Q: What does r²SCAN+rVV10 give for an isolated slab with 5 metal-atom layers built from bulk non-polar Pbcn Hf₀.₅Zr₀.₅O₂ in the (111) orientation (alternating Hf/Zr planes, NH replacing O at a coverage of 2 per 48 Å² per side, indexed to a 4.9 × 5.7 × 5.2 Å cell) (remark: not checked against measurements)?
A: The energy of the crystal that it was cut from relative to the bulk monoclinic (P21/c) phase is 131.9 meV per cation.